Calculated properties

| formula | symmetry | system | theory | remark | surface energy [J/m2] |
|---|---|---|---|---|---|
| ordered LaSe0.8S0.2 | I4/mmm | (110) surface, 9.0 Å slab | r²SCAN | - | 0.54 |
| SrMoF6 | I4/m | (110) surface, 4.3 Å slab | SevenNet-0 (machine-learned potential) | - | 0.34 |
| Ti6C2N | P42/mnm | (001) surface, 9.2 Å slab | GGA-PBEsol | - | 3.25 |
| CsRbCd2P2 | P-3m1 | (11-20) surface, 11.0 Å film | GGA-PBEsol | - | 0.44 |
| MgY2Te4 | C2/m | (010) surface, 6.4 Å slab | SCAN+rVV10 | doubtful: it includes the strain energy of another functional's geometry | 0.68 |
| YAsS | Pnma | (010) surface, 3.8 Å film | GGA-PBEsol | - | 0.72 |
| CoPtNi2 | P4mm | (110) surface, 7.4 Å slab | HSEsol | doubtful: it includes the strain energy of another functional's geometry | 2.01 |
| MnCu3Al4 | P4/mmm | (110) surface, 10.3 Å slab | HSE | doubtful: it includes the strain energy of another functional's geometry | 0.97 |
| vanadyl molybdate | Cm | (010) surface, 7.4 Å slab | GGA-PBEsol | - | 0.69 |
| Sr2La2O5 | Cmce | (001) surface, 13.6 Å slab | vdW-DF-C09 | doubtful: it includes the strain energy of another functional's geometry | 1.72 |
| potassium hexafluoroarsenate | C2/m | (001) surface, 12.6 Å slab | DFT-LDA | doubtful: it includes the strain energy of another functional's geometry | 0.11 |
| Y2Pt2In3 | C2/m | (100) surface, 9.5 Å film | GGA-PBEsol | - | 1.24 |
| wurtzite lithium bromide | - | (10-10) surface, 14.3 Å slab | DFT-LDA | doubtful: it includes the strain energy of another functional's geometry | 0.26 |
| K2LiScCl6 | I4/m | (100) surface, 10.3 Å film | GGA-PBEsol | - | 0.29 |
| Ga2BN2P | Imm2 | (100) surface, 9.6 Å slab | GGA-PBEsol | - | 1.24 |
| Zr5Te4 | I4/m | (101) surface, 14.3 Å slab | PET-OMat-S (machine-learned potential) | - | 1.10 |
| Fr2NaInF6 | Fm-3m | (110) surface, 9.5 Å film | GGA-PBEsol | - | 0.33 |
| FeCoPt | Imm2 | (100) surface, 6.6 Å film | GGA-PBEsol | - | 2.45 |
| indium bismuthide | P-6m2 | (11-20) surface, 5.1 Å slab | HSE | doubtful: it includes the strain energy of another functional's geometry | 0.29 |
| CaHfV2O8 | I-4m2 | (100) surface, 3.5 Å slab | HSE | - | 0.62 |
| BaSrIn | F-43m | (110) surface, 14.4 Å slab | GGA-PBEsol | - | 0.45 |
| SrPdNiAl5 | Imm2 | (010) surface, 10.8 Å slab | r²SCAN | - | 1.39 |
| Ag5Cu2 | R-3m | (11-20) surface, 7.0 Å film | EAM (force field) | - | 1.16 |
| InAl2BAs4 | R3m | (11-20) surface, 9.8 Å slab | r2SCAN+D3(BJ)-ATM | doubtful: it includes the strain energy of another functional's geometry | 0.59 |